DFT results

crystal  system  theory  remark  change in adsorption energy relative to the clean surface (positive = weaker binding) [eV]
NH3* on Ru(10-15) bearing 2.4 pre-adsorbed N,N′-dimethylacetamidinate (Me-amd) ligands per nm²  1.69 nm² cell, Me-amd: N,N'-dimethylacetamidinate  RPBE//rev-vdW-DF2  the same calculation in rev-vdW-DF2 missed its lab check on clean surfaces; the clean surface's cell may differ in width  0.67